Relaxed structures from a DFT study of the reaction O-H* + Zr(NMe2)4 → O-Zr(NMe2)3* + HNMe2 (first ligand exchange) on hydroxylated wurtzite ZnO(10-10), with 3.0 terminal OH, 3.0 bridging OH and 3.0 H2O per nm²

They can include metastable forms and reference structures, such as a clean host or a free molecule. Learned potentials proposed many of the starting structures, and made any amorphous part.

A slab (C6H49N3O80Zn64Zr), relaxed in r2SCAN+rVV10 with the first 88 atoms held:
203
Lattice="12.9027 0 0 0 10.3924 0 0 0 35" pbc="T T F"
H 1.854 4.167 6.003
H 8.318 4.17 6.008
H 1.847 9.373 6
H 8.319 9.37 6.008
H 6.069 4.037 6.57
H 12.515 4.037 6.569
H 6.075 9.238 6.571
H 12.517 9.236 6.568
O 1.286 4.003 6.761
O 5.088 4.026 6.765
O 7.744 4.007 6.762
O 11.533 4.026 6.764
O 1.282 9.206 6.76
O 5.092 9.226 6.764
O 7.747 9.205 6.763
O 11.533 9.224 6.76
H 4.942 3.122 7.176
H 11.389 3.121 7.174
H 4.946 8.321 7.171
H 11.388 8.32 7.169
H 1.544 2.453 7.562
H 7.999 2.456 7.565
H 1.546 7.647 7.561
H 8.002 7.651 7.565
O 4.84 1.925 8.349
O 11.291 1.925 8.347
Zn 1.596 5.087 8.326
Zn 8.048 5.091 8.327
O 4.841 7.121 8.347
O 11.292 7.121 8.347
Zn 1.595 10.286 8.326
Zn 8.048 10.287 8.33
Zn 4.858 0.016 8.387
Zn 11.307 0.016 8.384
O 1.598 1.899 8.387
O 8.049 1.902 8.39
Zn 4.857 5.212 8.388
Zn 11.308 5.212 8.388
O 1.599 7.095 8.386
O 8.051 7.097 8.39
Zn 3.285 2.573 9.286
Zn 6.37 2.577 9.334
Zn 9.738 2.574 9.288
Zn 12.822 2.575 9.333
O 3.223 4.545 9.29
O 9.675 4.546 9.292
Zn 3.287 7.769 9.285
Zn 6.372 7.772 9.333
Zn 9.739 7.77 9.288
Zn 12.823 7.772 9.332
O 3.223 9.742 9.289
O 9.676 9.742 9.292
O 0.008 4.541 9.365
O 6.46 4.542 9.366
O 0.007 9.737 9.365
O 6.46 9.737 9.367
O 3.217 1.942 11.145
O 9.669 1.943 11.146
O 3.217 7.139 11.144
O 9.669 7.139 11.147
O 0 1.941 11.18
O 6.451 1.942 11.181
Zn 0.002 5.164 11.217
Zn 3.221 5.161 11.169
Zn 6.453 5.164 11.218
Zn 9.673 5.161 11.171
O 0 7.138 11.18
O 6.451 7.138 11.181
Zn 0.001 10.359 11.217
Zn 3.221 10.357 11.169
Zn 6.452 10.36 11.218
Zn 9.673 10.357 11.171
Zn 1.617 2.58 12.08
Zn 4.825 2.575 12.082
Zn 8.068 2.58 12.08
Zn 11.278 2.576 12.082
O 1.624 4.546 12.136
O 4.824 4.545 12.131
O 8.075 4.546 12.136
O 11.277 4.545 12.131
Zn 1.617 7.776 12.079
Zn 4.826 7.771 12.081
Zn 8.068 7.777 12.08
Zn 11.279 7.772 12.082
O 1.623 9.742 12.136
O 4.824 9.74 12.131
O 8.075 9.743 12.136
O 11.276 9.74 12.132
O 1.598 7.159 13.948
O 1.598 1.964 13.952
O 4.845 1.962 13.958
O 8.047 1.963 13.953
O 11.289 1.959 13.957
Zn 1.61 5.191 13.987
Zn 4.846 5.178 13.988
Zn 8.055 5.189 13.992
Zn 11.285 5.182 13.983
O 4.851 7.152 13.955
O 8.047 7.158 13.953
O 11.287 7.154 13.955
Zn 1.608 10.388 13.987
Zn 4.847 10.382 13.983
Zn 8.059 10.386 13.99
Zn 11.287 10.379 13.984
Zn 3.219 2.587 14.875
Zn 6.45 2.585 14.924
Zn 9.664 2.581 14.881
Zn 12.898 2.576 14.911
O 0.001 4.553 14.918
O 3.219 4.558 14.904
O 6.455 4.562 14.943
O 9.67 4.554 14.908
Zn 3.225 7.78 14.86
Zn 6.45 7.771 14.931
Zn 9.662 7.778 14.88
Zn 12.897 7.779 14.897
O 0.001 9.756 14.926
O 3.222 9.751 14.891
O 6.456 9.75 14.927
O 9.672 9.752 14.909
O 3.205 1.952 16.718
O 9.658 1.959 16.731
O 3.21 7.158 16.706
O 9.663 7.153 16.729
Zn 3.307 10.383 16.735
O 6.451 1.954 16.795
O 12.892 1.967 16.792
Zn 3.311 5.199 16.75
Zn 6.373 5.198 16.812
Zn 9.743 5.19 16.754
Zn 12.827 5.182 16.767
O 6.453 7.168 16.81
O 12.896 7.152 16.772
Zn 6.393 10.373 16.788
Zn 9.747 10.385 16.757
Zn 12.831 10.387 16.784
Zn 4.813 2.616 17.699
Zn 11.261 2.629 17.704
O 1.615 4.505 17.689
O 4.822 4.516 17.718
O 8.07 4.515 17.709
O 11.287 4.54 17.731
Zn 1.633 7.713 17.686
Zn 11.27 7.831 17.683
O 1.621 9.717 17.682
O 4.833 9.739 17.721
O 8.075 9.705 17.706
O 11.287 9.737 17.737
Zn 1.622 2.484 17.757
Zn 8.066 2.504 17.77
Zn 8.075 7.695 17.786
Zn 4.812 7.831 17.753
H 1.642 4.997 18.534
H 8.137 5.053 18.539
H 1.674 10.258 18.514
H 8.12 10.261 18.529
H 4.722 0.516 18.895
H 11.182 0.543 18.922
H 11.23 5.722 18.874
H 4.606 5.768 18.914
O 1.926 1.419 19.333
O 4.582 1.422 19.311
O 8.379 1.426 19.337
O 11.033 1.447 19.33
O 8.479 6.635 19.347
O 11.123 6.626 19.307
O 4.488 6.681 19.277
O 1.659 6.77 19.404
H 3.602 1.437 19.516
H 10.05 1.458 19.525
H 10.142 6.654 19.521
H 0.793 6.805 19.832
H 1.355 1.577 20.089
H 7.804 1.583 20.091
H 7.972 6.83 20.14
H 6.174 7.761 20.582
H 6.094 9.532 20.55
H 0.136 8.479 20.799
H 5.122 3.566 21.031
Zr 3.226 6.935 20.978
H 5.8 5.202 21.106
C 5.862 8.638 21.155
N 4.45 8.555 21.463
H 4.284 0.264 21.642
C 5.115 4.509 21.601
H 2.798 3.204 21.729
N 3.783 5.072 21.67
C 0.318 8.276 21.859
N 1.55 7.556 22.047
H 6.48 8.698 22.065
H 12.348 7.728 22.246
C 4.037 9.739 22.197
C 2.849 4.153 22.287
H 1.842 4.58 22.312
H 0.337 9.252 22.373
H 2.961 9.729 22.371
H 5.52 4.289 22.6
H 4.544 9.81 23.172
H 3.133 3.904 23.321
C 1.848 7.365 23.454
H 2.82 6.865 23.585
H 1.098 6.735 23.955
H 1.904 8.319 24.001

A slab (C6H49N3O80Zn64Zr), relaxed in r2SCAN+rVV10 with the first 88 atoms held:
203
Lattice="12.9027 0 0 0 10.3924 0 0 0 35" pbc="T T F"
H 1.854 4.167 6.003
H 8.318 4.17 6.008
H 1.847 9.373 6
H 8.319 9.37 6.008
H 6.069 4.037 6.57
H 12.515 4.037 6.569
H 6.075 9.238 6.571
H 12.517 9.236 6.568
O 1.286 4.003 6.761
O 5.088 4.026 6.765
O 7.744 4.007 6.762
O 11.533 4.026 6.764
O 1.282 9.206 6.76
O 5.092 9.226 6.764
O 7.747 9.205 6.763
O 11.533 9.224 6.76
H 4.942 3.122 7.176
H 11.389 3.121 7.174
H 4.946 8.321 7.171
H 11.388 8.32 7.169
H 1.544 2.453 7.562
H 7.999 2.456 7.565
H 1.546 7.647 7.561
H 8.002 7.651 7.565
O 4.84 1.925 8.349
O 11.291 1.925 8.347
Zn 1.596 5.087 8.326
Zn 8.048 5.091 8.327
O 4.841 7.121 8.347
O 11.292 7.121 8.347
Zn 1.595 10.286 8.326
Zn 8.048 10.287 8.33
Zn 4.858 0.016 8.387
Zn 11.307 0.016 8.384
O 1.598 1.899 8.387
O 8.049 1.902 8.39
Zn 4.857 5.212 8.388
Zn 11.308 5.212 8.388
O 1.599 7.095 8.386
O 8.051 7.097 8.39
Zn 3.285 2.573 9.286
Zn 6.37 2.577 9.334
Zn 9.738 2.574 9.288
Zn 12.822 2.575 9.333
O 3.223 4.545 9.29
O 9.675 4.546 9.292
Zn 3.287 7.769 9.285
Zn 6.372 7.772 9.333
Zn 9.739 7.77 9.288
Zn 12.823 7.772 9.332
O 3.223 9.742 9.289
O 9.676 9.742 9.292
O 0.008 4.541 9.365
O 6.46 4.542 9.366
O 0.007 9.737 9.365
O 6.46 9.737 9.367
O 3.217 1.942 11.145
O 9.669 1.943 11.146
O 3.217 7.139 11.144
O 9.669 7.139 11.147
O 0 1.941 11.18
O 6.451 1.942 11.181
Zn 0.002 5.164 11.217
Zn 3.221 5.161 11.169
Zn 6.453 5.164 11.218
Zn 9.673 5.161 11.171
O 0 7.138 11.18
O 6.451 7.138 11.181
Zn 0.001 10.359 11.217
Zn 3.221 10.357 11.169
Zn 6.452 10.36 11.218
Zn 9.673 10.357 11.171
Zn 1.617 2.58 12.08
Zn 4.825 2.575 12.082
Zn 8.068 2.58 12.08
Zn 11.278 2.576 12.082
O 1.624 4.546 12.136
O 4.824 4.545 12.131
O 8.075 4.546 12.136
O 11.277 4.545 12.131
Zn 1.617 7.776 12.079
Zn 4.826 7.771 12.081
Zn 8.068 7.777 12.08
Zn 11.279 7.772 12.082
O 1.623 9.742 12.136
O 4.824 9.74 12.131
O 8.075 9.743 12.136
O 11.276 9.74 12.132
O 1.598 7.159 13.949
O 1.598 1.964 13.952
O 4.844 1.963 13.958
O 8.048 1.963 13.953
O 11.29 1.959 13.957
Zn 1.612 5.191 13.988
Zn 4.846 5.178 13.989
Zn 8.055 5.189 13.993
Zn 11.286 5.183 13.982
O 4.851 7.151 13.953
O 8.05 7.158 13.952
O 11.288 7.155 13.956
Zn 1.607 10.389 13.986
Zn 4.847 10.382 13.983
Zn 8.059 10.386 13.99
Zn 11.287 10.379 13.984
Zn 3.218 2.588 14.874
Zn 6.45 2.583 14.924
Zn 9.665 2.581 14.881
Zn 12.898 2.577 14.911
O 0.001 4.555 14.918
O 3.22 4.559 14.908
O 6.455 4.561 14.943
O 9.671 4.555 14.908
Zn 3.226 7.779 14.86
Zn 6.451 7.771 14.927
Zn 9.663 7.778 14.882
Zn 12.897 7.779 14.9
O 0.001 9.756 14.926
O 3.222 9.75 14.889
O 6.456 9.75 14.926
O 9.672 9.752 14.909
O 3.202 1.954 16.718
O 9.658 1.959 16.73
O 3.215 7.157 16.706
O 9.665 7.154 16.731
Zn 3.306 10.384 16.731
O 6.451 1.952 16.795
O 12.891 1.968 16.792
Zn 3.318 5.198 16.757
Zn 6.374 5.196 16.811
Zn 9.744 5.19 16.754
Zn 12.825 5.184 16.766
O 6.454 7.166 16.803
O 12.896 7.155 16.778
Zn 6.392 10.371 16.788
Zn 9.746 10.385 16.757
Zn 12.829 10.388 16.783
Zn 4.813 2.615 17.697
Zn 11.26 2.631 17.704
O 1.615 4.51 17.688
O 4.827 4.514 17.728
O 8.071 4.513 17.706
O 11.287 4.542 17.734
Zn 1.637 7.713 17.687
Zn 4.815 7.827 17.75
Zn 11.27 7.833 17.691
O 1.621 9.718 17.678
O 4.829 9.739 17.718
O 8.074 9.703 17.705
O 11.286 9.739 17.737
Zn 1.619 2.489 17.756
Zn 8.066 2.504 17.77
Zn 8.073 7.694 17.784
H 1.639 5.018 18.524
H 8.136 5.058 18.533
H 1.674 10.266 18.506
H 8.12 10.259 18.528
H 4.715 0.514 18.888
H 11.185 0.544 18.921
H 11.221 5.727 18.884
H 4.661 5.788 18.948
O 1.918 1.42 19.332
O 4.574 1.419 19.309
O 8.381 1.423 19.335
O 11.036 1.448 19.329
O 8.459 6.626 19.343
O 11.108 6.63 19.315
O 4.529 6.701 19.3
O 1.704 6.767 19.402
H 3.594 1.432 19.513
H 10.053 1.457 19.524
H 10.128 6.655 19.528
H 0.856 6.841 19.862
H 1.338 1.566 20.085
H 7.808 1.577 20.091
H 7.92 6.793 20.121
H 6.126 8.01 20.395
H 5.975 9.775 20.5
H 1.129 9.18 20.674
H 3.759 3.475 21.037
H 2.268 4.433 20.962
Zr 3.257 7.041 21.01
C 5.833 8.832 21.05
H 12.595 8.395 21.365
N 4.458 8.666 21.489
C 3.123 4.173 21.604
C 0.718 8.735 21.589
H 4.166 0.352 21.79
H 6.524 8.856 21.908
N 3.844 5.364 22.007
N 1.565 7.667 22.076
H 5.704 4.405 22.291
H 0.626 9.552 22.323
C 4.079 9.789 22.331
H 2.712 3.625 22.466
H 3.055 9.676 22.682
C 4.998 5.066 22.819
H 5.522 5.987 23.081
H 4.735 9.861 23.213
H 0.039 6.779 23.252
C 1.073 7.152 23.336
H 1.704 6.333 23.684
H 4.717 4.558 23.754
H 1.066 7.929 24.118

A slab (C6H49N3O80Zn64Zr), relaxed in r2SCAN+rVV10 with the first 88 atoms held:
203
Lattice="12.9027 0 0 0 10.3924 0 0 0 35" pbc="T T F"
H 1.854 4.167 6.003
H 8.318 4.17 6.008
H 1.847 9.373 6
H 8.319 9.37 6.008
H 6.069 4.037 6.57
H 12.515 4.037 6.569
H 6.075 9.238 6.571
H 12.517 9.236 6.568
O 1.286 4.003 6.761
O 5.088 4.026 6.765
O 7.744 4.007 6.762
O 11.533 4.026 6.764
O 1.282 9.206 6.76
O 5.092 9.226 6.764
O 7.747 9.205 6.763
O 11.533 9.224 6.76
H 4.942 3.122 7.176
H 11.389 3.121 7.174
H 4.946 8.321 7.171
H 11.388 8.32 7.169
H 1.544 2.453 7.562
H 7.999 2.456 7.565
H 1.546 7.647 7.561
H 8.002 7.651 7.565
O 4.84 1.925 8.349
O 11.291 1.925 8.347
Zn 1.596 5.087 8.326
Zn 8.048 5.091 8.327
O 4.841 7.121 8.347
O 11.292 7.121 8.347
Zn 1.595 10.286 8.326
Zn 8.048 10.287 8.33
Zn 4.858 0.016 8.387
Zn 11.307 0.016 8.384
O 1.598 1.899 8.387
O 8.049 1.902 8.39
Zn 4.857 5.212 8.388
Zn 11.308 5.212 8.388
O 1.599 7.095 8.386
O 8.051 7.097 8.39
Zn 3.285 2.573 9.286
Zn 6.37 2.577 9.334
Zn 9.738 2.574 9.288
Zn 12.822 2.575 9.333
O 3.223 4.545 9.29
O 9.675 4.546 9.292
Zn 3.287 7.769 9.285
Zn 6.372 7.772 9.333
Zn 9.739 7.77 9.288
Zn 12.823 7.772 9.332
O 3.223 9.742 9.289
O 9.676 9.742 9.292
O 0.008 4.541 9.365
O 6.46 4.542 9.366
O 0.007 9.737 9.365
O 6.46 9.737 9.367
O 3.217 1.942 11.145
O 9.669 1.943 11.146
O 3.217 7.139 11.144
O 9.669 7.139 11.147
O 0 1.941 11.18
O 6.451 1.942 11.181
Zn 0.002 5.164 11.217
Zn 3.221 5.161 11.169
Zn 6.453 5.164 11.218
Zn 9.673 5.161 11.171
O 0 7.138 11.18
O 6.451 7.138 11.181
Zn 0.001 10.359 11.217
Zn 3.221 10.357 11.169
Zn 6.452 10.36 11.218
Zn 9.673 10.357 11.171
Zn 1.617 2.58 12.08
Zn 4.825 2.575 12.082
Zn 8.068 2.58 12.08
Zn 11.278 2.576 12.082
O 1.624 4.546 12.136
O 4.824 4.545 12.131
O 8.075 4.546 12.136
O 11.277 4.545 12.131
Zn 1.617 7.776 12.079
Zn 4.826 7.771 12.081
Zn 8.068 7.777 12.08
Zn 11.279 7.772 12.082
O 1.623 9.742 12.136
O 4.824 9.74 12.131
O 8.075 9.743 12.136
O 11.276 9.74 12.132
O 1.598 7.159 13.948
O 1.598 1.964 13.952
O 4.845 1.963 13.959
O 8.047 1.963 13.954
O 11.289 1.959 13.957
Zn 1.612 5.191 13.988
Zn 4.846 5.178 13.989
Zn 8.055 5.189 13.993
Zn 11.285 5.183 13.982
O 4.852 7.151 13.953
O 8.049 7.158 13.953
O 11.287 7.155 13.955
Zn 1.608 10.389 13.986
Zn 4.849 10.382 13.983
Zn 8.059 10.386 13.99
Zn 11.286 10.38 13.984
Zn 3.219 2.588 14.875
Zn 6.45 2.584 14.925
Zn 9.664 2.582 14.881
Zn 12.898 2.578 14.91
O 0.001 4.555 14.918
O 3.22 4.559 14.908
O 6.455 4.561 14.945
O 9.671 4.555 14.909
Zn 3.227 7.779 14.858
Zn 6.451 7.771 14.93
Zn 9.663 7.778 14.881
Zn 12.896 7.779 14.897
O 0 9.756 14.924
O 3.223 9.75 14.888
O 6.456 9.75 14.927
O 9.671 9.752 14.91
O 3.203 1.954 16.719
O 9.659 1.959 16.73
O 3.215 7.156 16.704
O 9.665 7.154 16.73
Zn 3.308 10.385 16.73
O 6.451 1.953 16.797
O 12.891 1.969 16.79
Zn 3.318 5.198 16.758
Zn 6.372 5.196 16.814
Zn 9.745 5.19 16.755
Zn 12.826 5.184 16.766
O 6.454 7.166 16.806
O 12.895 7.154 16.773
Zn 6.392 10.371 16.79
Zn 9.746 10.386 16.757
Zn 12.828 10.389 16.78
Zn 4.814 2.614 17.699
Zn 11.261 2.631 17.703
O 1.615 4.509 17.692
O 4.825 4.514 17.729
O 8.071 4.514 17.708
O 11.288 4.542 17.735
Zn 1.636 7.715 17.679
Zn 11.271 7.834 17.688
O 1.621 9.719 17.672
O 4.83 9.739 17.719
O 8.075 9.704 17.706
O 11.287 9.74 17.736
Zn 1.619 2.488 17.755
Zn 8.067 2.505 17.771
Zn 8.075 7.694 17.785
Zn 4.814 7.827 17.751
H 1.636 5.012 18.531
H 8.139 5.057 18.535
H 1.671 10.268 18.5
H 8.121 10.259 18.529
H 4.717 0.516 18.896
H 11.188 0.544 18.921
H 11.228 5.729 18.883
H 4.639 5.79 18.955
O 1.914 1.413 19.328
O 4.573 1.421 19.314
O 8.386 1.425 19.336
O 11.04 1.448 19.33
O 8.469 6.628 19.344
O 11.116 6.633 19.315
O 4.509 6.705 19.3
O 1.68 6.779 19.402
H 3.594 1.431 19.515
H 10.058 1.457 19.525
H 10.135 6.658 19.527
H 0.828 6.863 19.85
H 1.333 1.56 20.079
H 7.815 1.579 20.093
H 7.937 6.801 20.126
H 6.139 7.97 20.357
H 6.023 9.736 20.491
H 1.211 9.265 20.655
Zr 3.229 7.055 21.003
C 5.867 8.786 21.028
H 3.26 3.421 21.184
H 1.904 4.562 21.306
H 12.631 8.526 21.298
N 4.494 8.64 21.474
C 0.758 8.832 21.556
H 4.253 0.328 21.808
C 2.829 4.229 21.797
H 6.566 8.785 21.88
H 5.5 4.155 21.981
N 3.75 5.335 21.961
N 1.556 7.736 22.063
H 0.67 9.65 22.29
C 4.147 9.76 22.335
C 4.995 4.937 22.571
H 5.669 5.793 22.65
H 3.122 9.666 22.692
H 2.534 3.792 22.763
H 12.876 6.883 23.188
H 4.81 9.802 23.213
C 1.014 7.227 23.303
H 4.842 4.534 23.583
H 1.613 6.388 23.663
H 1.009 7.997 24.09

A slab (C6H49N3O80Zn64Zr), relaxed in r2SCAN+rVV10 with the first 88 atoms held:
203
Lattice="12.9027 0 0 0 10.3924 0 0 0 35" pbc="T T F"
H 1.854 4.167 6.003
H 8.318 4.17 6.008
H 1.847 9.373 6
H 8.319 9.37 6.009
H 6.069 4.037 6.57
H 12.515 4.037 6.569
H 6.075 9.238 6.571
H 12.516 9.236 6.568
O 1.286 4.004 6.761
O 5.088 4.026 6.765
O 7.744 4.007 6.762
O 11.533 4.026 6.764
O 1.282 9.206 6.76
O 5.092 9.226 6.764
O 7.748 9.205 6.763
O 11.533 9.224 6.76
H 4.942 3.122 7.176
H 11.389 3.121 7.174
H 4.946 8.321 7.171
H 11.388 8.32 7.169
H 1.544 2.453 7.562
H 7.999 2.456 7.565
H 1.546 7.647 7.561
H 8.002 7.651 7.565
O 4.84 1.925 8.349
O 11.291 1.925 8.347
Zn 1.596 5.087 8.326
Zn 8.048 5.091 8.327
O 4.842 7.121 8.347
O 11.292 7.121 8.347
Zn 1.596 10.286 8.326
Zn 8.048 10.287 8.33
Zn 4.858 0.016 8.388
Zn 11.308 0.016 8.384
O 1.598 1.9 8.387
O 8.049 1.902 8.39
Zn 4.858 5.212 8.388
Zn 11.308 5.212 8.388
O 1.599 7.095 8.386
O 8.051 7.097 8.39
Zn 3.285 2.573 9.286
Zn 6.37 2.577 9.334
Zn 9.738 2.574 9.288
Zn 12.822 2.575 9.333
O 3.223 4.545 9.29
O 9.675 4.546 9.292
Zn 3.287 7.769 9.285
Zn 6.372 7.772 9.333
Zn 9.739 7.77 9.288
Zn 12.823 7.772 9.332
O 3.223 9.742 9.289
O 9.676 9.742 9.292
O 0.008 4.541 9.365
O 6.46 4.542 9.366
O 0.007 9.737 9.365
O 6.46 9.737 9.367
O 3.217 1.942 11.145
O 9.669 1.943 11.146
O 3.217 7.139 11.144
O 9.669 7.139 11.147
O 0 1.941 11.18
O 6.451 1.942 11.182
Zn 0.002 5.164 11.217
Zn 3.221 5.161 11.169
Zn 6.453 5.164 11.218
Zn 9.673 5.161 11.171
O 0 7.138 11.18
O 6.451 7.138 11.181
Zn 0.001 10.359 11.217
Zn 3.221 10.357 11.169
Zn 6.452 10.36 11.218
Zn 9.673 10.357 11.171
Zn 1.617 2.58 12.08
Zn 4.825 2.576 12.082
Zn 8.068 2.58 12.08
Zn 11.278 2.576 12.082
O 1.624 4.546 12.136
O 4.824 4.545 12.131
O 8.075 4.546 12.136
O 11.277 4.545 12.132
Zn 1.617 7.776 12.079
Zn 4.826 7.771 12.081
Zn 8.068 7.777 12.08
Zn 11.279 7.772 12.082
O 1.624 9.742 12.136
O 4.824 9.74 12.131
O 8.075 9.743 12.136
O 11.276 9.74 12.132
O 1.595 7.159 13.949
O 1.596 1.964 13.952
O 4.844 1.962 13.957
O 8.049 1.963 13.952
O 11.291 1.959 13.957
Zn 1.608 5.192 13.986
Zn 4.844 5.178 13.988
Zn 8.059 5.19 13.99
Zn 11.288 5.185 13.983
O 4.847 7.151 13.954
O 8.05 7.159 13.952
O 11.293 7.157 13.959
Zn 1.606 10.388 13.987
Zn 4.845 10.381 13.983
Zn 8.06 10.387 13.989
Zn 11.289 10.379 13.986
Zn 3.218 2.586 14.875
Zn 6.45 2.583 14.921
Zn 9.665 2.582 14.88
Zn 12.898 2.578 14.913
O 0.001 4.556 14.923
O 3.216 4.557 14.902
O 6.458 4.56 14.932
O 9.673 4.555 14.907
Zn 3.222 7.779 14.863
Zn 6.449 7.772 14.924
Zn 9.664 7.78 14.879
Zn 12.901 7.778 14.911
O 3.22 9.75 14.891
O 0.001 9.755 14.93
O 6.455 9.75 14.923
O 9.672 9.753 14.909
O 3.202 1.949 16.717
O 9.657 1.962 16.73
Zn 3.309 5.199 16.748
O 3.204 7.157 16.708
O 9.664 7.155 16.727
Zn 3.301 10.379 16.736
O 6.453 1.95 16.79
O 12.892 1.968 16.794
Zn 6.38 5.198 16.797
Zn 9.744 5.191 16.752
Zn 12.827 5.187 16.772
O 0.004 7.157 16.792
O 6.453 7.167 16.799
Zn 6.391 10.37 16.785
Zn 9.746 10.389 16.756
Zn 12.832 10.387 16.788
Zn 4.815 2.606 17.698
Zn 11.26 2.631 17.704
O 1.616 4.51 17.696
O 4.829 4.503 17.69
O 8.07 4.516 17.706
O 11.286 4.543 17.734
Zn 1.645 7.71 17.722
Zn 4.81 7.83 17.75
Zn 11.269 7.835 17.685
O 1.62 9.716 17.691
O 4.831 9.736 17.717
O 8.073 9.707 17.705
O 11.284 9.741 17.736
Zn 1.622 2.487 17.755
Zn 8.063 2.506 17.769
Zn 8.071 7.697 17.777
H 1.64 4.992 18.545
H 8.129 5.054 18.536
H 1.674 10.257 18.522
H 8.116 10.262 18.528
H 4.715 0.511 18.89
H 11.177 0.548 18.924
H 4.669 5.733 18.857
H 11.212 5.727 18.874
O 4.526 6.637 19.241
O 1.932 1.431 19.335
O 4.578 1.416 19.31
O 8.373 1.43 19.337
O 11.027 1.452 19.33
O 8.459 6.641 19.345
O 11.097 6.631 19.306
H 3.595 1.438 19.508
H 10.044 1.462 19.523
H 10.113 6.658 19.512
O 1.699 6.786 19.456
H 0.844 6.866 19.898
H 1.376 1.603 20.1
H 7.801 1.597 20.091
H 7.949 6.832 20.137
H 6.126 8.007 20.546
H 5.633 3.655 20.661
H 6.092 5.365 20.727
H 5.825 9.75 20.656
Zr 3.316 6.744 20.989
C 5.701 8.789 21.181
C 5.574 4.573 21.271
H 12.686 6.343 21.334
N 4.197 4.941 21.537
N 4.307 8.51 21.452
H 3.793 0.154 21.686
H 3.551 2.932 21.673
H 6.3 8.847 22.104
C 3.523 3.872 22.248
H 6.128 4.378 22.202
N 1.657 6.685 22.244
C 3.704 9.586 22.215
C 0.238 6.46 22.322
H 2.477 4.127 22.43
H 2.641 9.393 22.383
H 12.617 7.289 22.822
H 0.002 5.547 22.892
H 3.998 3.663 23.22
H 4.183 9.714 23.199
H 3.328 6.942 23.519
C 2.237 6.796 23.572
H 1.835 7.655 24.129
H 2.07 5.891 24.175
